Simulation summary

Within r2SCAN meta-GGA, Th2Ni17-type Y2Co17 is found to have a site magnetic moment (max.) of 1.93 μ_B, a magnetization of 1.39 T, an absolute spin polarisation at the Fermi level of 67 % and an energetic preference for ferromagnetism over the lowest-lying alternative ordering of 90 meV per magnetic atom. As measured, Y2Co17 (P63/mmc) has a saturation magnetisation of 1.3 T (Th2Ni17 type, 298 K).
Within r2SCAN+rVV10, GdBiI6 in R-3 is found to have a ρ of 5.08 g cm⁻³, an E_compound − E_competing phases of 64 meV per atom and an atomisation energy per atom of 2.93 eV per atom.
Within r2SCAN meta-GGA, La2PtSi2 in Cm is found to have a theoretical VBM–CBM gap of 0.0 eV.
Within r2SCAN meta-GGA, LuMn4Al8 in I4/mmm is found to have a magnetic moment of 0.0 μ_B/atom.
K3BiBr6 in P21/c was studied in HSE06 hybrid DFT, where its theoretical VBM–CBM gap equals 4.4 eV.
Within r2SCAN+U, MnGeF8 in C2/m is found to have a ρ of 3.89 g cm⁻³ and an E_compound − E_competing phases of 29 meV per atom.
RbHSe·H2O in Cmc21 was studied in r2SCAN+rVV10, where its ρ equals 2.92 g cm⁻³, its E_compound − E_competing phases equals 17 meV per atom and its atomisation energy per atom equals 3.16 eV per atom.
Within r2SCAN meta-GGA, LiRaSF in Cmcm is found to have a magnetic moment of 0.0 μ_B/atom.